DFT results

NiAs-type FeSb [P6<sub>3</sub>/mmc, hexagonal]; r²SCAN; B<sub>0</sub>: 72 GPa
SrP3 [C2/m]; r²SCAN; shallow-donor binding energy in the hydrogenic effective-mass approximation: 31.5 meV; hydrogenic donor radius: 16.0 Å; effective static dielectric constant seen by a point charge: 14.2
orthorhombic GaOF [Pnma, orthorhombic]; r²SCAN; calculated bandgap energy: 3.8 eV
monoclinic BiScSe<sub>3</sub> [P2<sub>1</sub>/m, monoclinic]; r²SCAN; theoretical density: 5.75 g cm⁻³; ΔE vs. competing phases: 28 meV per atom; cohesive energy of the solid: 3.95 eV/atom
LaMg4Cu2 [P42/mnm], (701) surface; r²SCAN; E<sub>vac</sub> − E<sub>F</sub>: 3.3 eV
(0001) trigonal HfTeSe surface [P3m1, trigonal]; r²SCAN+rVV10; surface formation energy: 0.2 J m-2
tetragonal YCoGa<sub>5</sub> [P4/mmm, tetragonal]; RPBE (remark: −0.27 eV on another face); E<sub>ads</sub>(H) from RPBE: 0.14 eV
orthorhombic Y2TiO5 [Pnma]; r²SCAN+rVV10; B<sub>0</sub>: 151 GPa
hexagonal ZrNbGa [P6<sub>3</sub>/mmc, hexagonal]; r²SCAN; average volume per atom: 18 Å3/atom
tetragonal Ti<sub>2</sub>Zn<sub>2</sub>Al [I4/mmm, tetragonal]; r²SCAN; calculated bandgap energy: 0.0 eV
Zn3Al2Se6 [C2]; r²SCAN+rVV10; theoretical density: 4.69 g cm⁻³; ΔE vs. competing phases: 16 meV per atom; cohesive energy of the solid: 3.52 eV/atom
orthorhombic SrLaAl<sub>3</sub>O<sub>7</sub> [Cmm2, orthorhombic]; r²SCAN; total magnetic moment per atom: 0.0 Bohr magnetons per atom
monoclinic CrWO<sub>4</sub> [C2/m, monoclinic]; r²SCAN; average volume per atom: 10 Å3/atom
orthorhombic ScAlN<sub>2</sub> [Pna2<sub>1</sub>, orthorhombic]; HSE06; total magnetic moment per atom: 0.0 Bohr magnetons per atom
InGaO2 [R-3m], (0001) surface; r²SCAN+rVV10; surface formation energy: 0.8 J m-2
Ni5IrGa2 [Pbam], (041) surface; r²SCAN; E<sub>vac</sub> − E<sub>F</sub>: 4.8 eV
MnI2 [P-3m1], (01-13) surface; r²SCAN+rVV10; surface formation energy: 0.2 J m-2
monoclinic ZrMo<sub>2</sub>O<sub>8</sub> [C2/m, monoclinic]; G0W0 with spin-orbit coupling; calculated bandgap energy: 4.8 eV
GaAlTe2Se [Cc]; HSE06; average volume per atom: 30 Å3/atom
Hf5MnRu4 [P4/mmm]; r²SCAN; average volume per atom: 17 Å3/atom
GdBiO3 [R-3]; r²SCAN; theoretical density: 8.66 g cm⁻³; ΔE vs. competing phases: 81 meV per atom; cohesive energy of the solid: 5.42 eV/atom
Sb8Se9S3 [P-1], interstitial Co; the study of a defect in HSE06 (with r²SCAN+rVV10's lattice and size correction); HSE06 acceptor ionisation energy of the defect, measured from the top of the valence band: 1.53 eV
monoclinic As<sub>2</sub>TeSe<sub>2</sub> [C2/m, monoclinic]; r²SCAN+rVV10; modulus of rigidity: 18 GPa; Young's modulus: 45 GPa
orthorhombic La<sub>2</sub>FeSn<sub>4</sub> [Amm2, orthorhombic]; r²SCAN; E<sub>f</sub>: -0.6 eV/atom
Ba3SrTa2O9 [P-3m1]; r²SCAN; modulus of rigidity: 60 GPa; Young's modulus: 152 GPa
hexagonal Cr<sub>4</sub>OsGaC<sub>2</sub> [P-6m2, hexagonal]; GGA-PBEsol; E<sub>f</sub>: -0.2 eV/atom
tetragonal Zr<sub>4</sub>Cu<sub>3</sub>As<sub>8</sub> [P-42m, tetragonal]; r²SCAN; total magnetic moment per atom: 0.0 Bohr magnetons per atom
tetragonal ErMo<sub>2</sub>Al<sub>4</sub> [I4/mmm, tetragonal]; r²SCAN; modulus of rigidity: 94 GPa; Young's modulus: 231 GPa
MoGeSi [P4/nmm]; r²SCAN; average volume per atom: 15 Å3/atom
(110) cubic Ag<sub>2</sub>MoO<sub>4</sub> surface; r²SCAN+U+rVV10; ionization potential: 6.2 eV
(011) orthorhombic TiSnSb surface [Fddd, orthorhombic]; the study of adsorption in HSE06 (starting from r²SCAN's structures); HSE06 adsorption energy of H: -0.03 eV
(210) cubic ZrCu<sub>4</sub>Ag surface [F-43m, cubic]; r²SCAN+rVV10; surface formation energy: 2.2 J m-2